Cu in Fm-3m, dissolved W | PBEsol on r²SCAN geometries (remark: the same calculation in r2SCAN missed its lab check on differences between solutes) | Q_vac (equilibrium, from the most stable site) 2.33 eV
Mo in Im-3m, solute Al atoms | PBEsol on r²SCAN geometries (remark: the same calculation in r2SCAN missed its lab check on differences between solutes) | Q_vac (equilibrium, from the most stable site) 4.31 eV
Rh in Fm-3m, dissolved W | DFT-r2SCAN (remark: this method missed its lab check on differences between solutes) | Q_vac (equilibrium, from the most stable site) 4.18 eV